{"formula": "YInF6", "sg": "Fm-3m", "xc": "PET-MAD-S 1.6 (machine-learned potential)", "remark": "without LO-TO splitting", "highest-frequency Γ mode without LO–TO splitting [cm-1]": 622}
{"formula": "ordered Mg0.5Cd0.5O", "sg": "R3m, No. 160", "xc": "PBEsol", "remark": "without LO-TO splitting", "highest-frequency Γ mode without LO–TO splitting [cm-1]": 556}
{"formula": "BaZnGa2Mg", "sg": "I-4m2, No. 119", "xc": "PBEsol", "remark": "without LO-TO splitting", "highest-frequency Γ mode without LO–TO splitting [cm-1]": 236}
{"formula": "InAlGe2", "sg": "P4/mmm", "xc": "PET-MAD-S 1.6 (machine-learned potential)", "remark": "without LO-TO splitting", "highest-frequency Γ mode without LO–TO splitting [cm-1]": 199}